DFT results

| Crystal | System | Theory | Remark | Result |
|---|---|---|---|---|
| amorphous Ga2O3 (a-Ga2O3) | Ga atom (bonded to 5 O at 1.82 to 2.20 Å), defect-free, quenched sample 8 | r²SCAN | such values missed their lab check; a learned potential made the glass | ⁷¹Ga quadrupolar coupling constant C_Q -26.2 MHz; asymmetry parameter η of the electric field gradient tensor 0.58 |
| Ga-Zn-O in the amorphous phase (Ga:Zn at. ratio 5:1) | Ga atom (bonded to 5 O at 1.90 to 1.96 Å), defect-free, quenched sample 3 | HSE06 on r²SCAN geometries | such values missed their lab check; a learned potential made the glass | ⁷¹Ga quadrupolar coupling constant C_Q 19.6 MHz |
| amorphous In-Ga oxide (In:Ga = 1:5) | Ga atom (bonded to 5 O at 1.91 to 2.17 Å), defect-free, quenched sample 8 | HSE06 on r²SCAN geometries | such values missed their lab check; a learned potential made the glass | ⁷¹Ga quadrupolar coupling constant C_Q 17.1 MHz |
| amorphous multicomponent oxide with In, Ga and Zn cations in a mole ratio of 1:4:1 | Ga atom (bonded to 4 O; 3.84 Å from the defect) at interstitial H (charge -1; as H on metal; nearest metals Ga at 1.8 Å, In at 1.9 Å, Ga at 2.8 Å, Ga at 3.0 Å and Zn at 3.2 Å) | r²SCAN | such values missed their lab check; a learned potential made the glass; usually not the lowest form at this charge | ⁷¹Ga quadrupolar coupling constant C_Q -11.4 MHz; asymmetry parameter η of the electric field gradient tensor 0.56 |
| amorphous In-Ga oxide (In:Ga = 1:2) | Ga atom (with a share of the trapped electrons; neighbours O at 1.88, 1.90 and 1.92 Å; nearest metal In at 2.60 Å; 2.47 Å from the defect) at interstitial H (charge -1; as a hydroxyl; nearest metals Ga at 2.5 Å, Ga at 2.6 Å, In at 2.8 Å, In at 3.0 Å and In at 3.1 Å) | HSE06 on r²SCAN geometries | such values missed their lab check; a learned potential made the glass; metals trap two of the electrons, and in HSE06 such forms are almost never as stable as charge +1; includes a lasting rearrangement of the glass; the sign means little, as η is near 1 | ⁷¹Ga quadrupolar coupling constant C_Q 17.8 MHz; asymmetry parameter η of the electric field gradient tensor 0.91 |